{"formula": "Mg2Hf2AsP3", "sg": "Pm", "xc": "r²SCAN", "mean bond length at the As site for 6-fold coordination [angstrom]": 2.709, "mean bond length at the P site for 6-fold coordination [angstrom]": 2.667}
{"formula": "BeO", "sg": "P42/mnm", "case": "+1.5% uniaxial strain along [100]", "xc": "Tersoff (force field)", "energy relative to the unstrained structure [meV per atom]": 2.068, "axial stress under uniaxial loading (tensile positive) [GPa]": 5.442}
{"formula": "VMo₃N₄", "sg": "P6̄m2", "case": "+2.4% shear strain between [0001] and [1-100]", "xc": "LDA", "DOS within ~0.2 eV of E_F [states/eV per atom]": 0.374}
{"formula": "TaVIr10", "sg": "C2/m", "xc": "GGA-PBEsol", "remark": "doubtful: it relaxed to a cell whose proportions differ from the given one's by over 8%", "bulk elastic modulus [GPa]": 360}